1. amorphous SiO2 with 4.1 OH per nm², Si atom (in C3H9O3Si; bonded to 3 O, and to O of the surface) of the adsorbed product of the step O-H* + SiPh(OMe)3 → O-Si(OMe)3* + C6H6, coverage 0.69 per nm²: r²SCAN ΔSCF on r²SCAN+rVV10 geometries (remark: not checked against measurements; one small patch, and a learned potential made the glass; the surface is metastable, as it has a lower form; the product may have lower forms) core-level Si 2p3/2 binding-energy shift (relative to Si bonded to 3 O and C in gaseous SiPh(OMe)3) 1.14 eV, initial-state part of the Si 2p3/2 shift (relative to Si bonded to 3 O and C in gaseous SiPh(OMe)3) 1.41 eV, final-state (screening) part of the Si 2p3/2 shift (relative to Si bonded to 3 O and C in gaseous SiPh(OMe)3) -0.27 eV